First-principles data

formula, space group, case, functional, remark, result, experiment
(11-20) Y3Zn2Ga surface, P-3m1, d_slab = 10.0 Å, vdW-DF, -, density of states within about 0.2 eV of the Fermi level 1.009 states/eV per atom, -
(001) V2Pd5 surface, C2/c, d_slab = 10.5 Å, DFT (PBEsol), -, density of states within about 0.2 eV of the Fermi level 1.046 states/eV per atom; spin polarisation near the Fermi level 13.88 %; largest spin moment on one atom 1.253 μB, -
Mg3Au2Ag2, R-3m, "(0001) surface, 13.4 Å film", r²SCAN+SOC, doubtful, density of states within about 0.2 eV of the Fermi level 0.267 states/eV per atom, -
(110) Sc3Ru2Ga surface, P4/mmm, d_slab = 9.1 Å, r2SCAN meta-GGA, -, density of states within about 0.2 eV of the Fermi level 0.740 states/eV per atom, -
MoMnFeAl, F-43m, -, DFT (PBEsol), -, density of states within about 0.2 eV of the Fermi level 0.456 states/eV per atom; mean Fermi velocity 2.049 10⁵ m/s; shear modulus (Hill average) 127.5 GPa; Young's modulus (Hill average) 326.8 GPa; elastic constant C11 415.9 GPa; elastic constant C12 166.4 GPa, -
(100) BaSr8Ca4 surface, I4/m, d_slab = 14.8 Å, r2SCAN meta-GGA, -, density of states within about 0.2 eV of the Fermi level 1.320 states/eV per atom, -
(110) TiMoC surface, I4_1md, d_slab = 4.5 Å, BEEF-vdW, -, density of states within about 0.2 eV of the Fermi level 0.727 states/eV per atom, -
Ta2WMo2S10, Cm, "nanosheet, 1 layer thick", HISS, -, density of states within about 0.2 eV of the Fermi level 0.219 states/eV per atom, -
IrB3, P-6m2, "(11-20) surface, 4.4 Å film", HSE06 hybrid DFT, -, density of states within about 0.2 eV of the Fermi level 0.250 states/eV per atom, -
(100) CeCo2Ge2 surface, I4/mmm, d_slab = 8.0 Å, PBEsol+SOC, -, "density of states within about 0.2 eV of the Fermi level 1.636 states/eV per atom; largest spin moment on one atom 0.392 μB; largest orbital moment on one atom, in size 0.312 μB", -
Ni3Bi2Te2, -, "(001) slab, thickness ≈ 12 Å, indices referred to the ordered cell, P substituted for the outermost Bi", HISS, -, density of states within about 0.2 eV of the Fermi level 0.410 states/eV per atom, -
Sc3Pd2In3, P-62m, -, OFR2, -, density of states within about 0.2 eV of the Fermi level 0.597 states/eV per atom, -
(11-20) Zr2Ti2CN3 surface, R3m, d_slab = 6.3 Å, WC, -, density of states within about 0.2 eV of the Fermi level 0.419 states/eV per atom, -
C38-type manganese aluminum germanide, -, -, DFT-LDA, -, density of states within about 0.2 eV of the Fermi level 0.586 states/eV per atom; spin polarisation near the Fermi level -16.51 %; largest spin moment on one atom 2.161 μB, "ordered moment 1.7 μB (Cu2Sb type, for Mn, M(I) site)"
(001) Pd8AuIn2 surface, C2/m, d_slab = 18.1 Å, HSE06 hybrid DFT, -, density of states within about 0.2 eV of the Fermi level 0.314 states/eV per atom, -
(100) PuIr2Si2 surface, P4/nmm, d_slab = 4.1 Å, DFT (PBEsol), not the ground state, density of states within about 0.2 eV of the Fermi level 2.207 states/eV per atom; spin polarisation near the Fermi level 79.24 %, -
ScNi2Al2, P4/nmm, -, HSE12s, -, density of states within about 0.2 eV of the Fermi level 0.413 states/eV per atom, -
UFe2Si2, I4/mmm, -, DFT-LDA, -, density of states within about 0.2 eV of the Fermi level 0.929 states/eV per atom; largest spin moment on one atom 0.000 μB, -
(11-20) Zr3N2 surface, R3m, d_slab = 9.6 Å, r2SCAN meta-GGA, -, density of states within about 0.2 eV of the Fermi level 0.653 states/eV per atom, -
(10-10) TaWN surface, P31m, d_slab = 4.5 Å, r²SCAN+D3(BJ)-ATM, -, density of states within about 0.2 eV of the Fermi level 0.922 states/eV per atom, -
(100) Sr2NbO4 surface, I4/mmm, d_slab = 6.0 Å, TASK, -, density of states within about 0.2 eV of the Fermi level 0.315 states/eV per atom, -
RuAl8, -, "(100) slab, ≈13-Å-thick layer, film plane {110} in the underlying cubic frame, outermost Al exchanged for Ga", DFT (PBEsol), -, density of states within about 0.2 eV of the Fermi level 0.428 states/eV per atom, -
(110) Y4NbN5 surface, I4, d_slab = 15.8 Å, HSE06 hybrid DFT, -, density of states within about 0.2 eV of the Fermi level 0.278 states/eV per atom, -
(110) Ta8Cr surface, I4/mmm, d_slab = 6.9 Å, vdW-DF3-opt2, -, density of states within about 0.2 eV of the Fermi level 1.313 states/eV per atom, -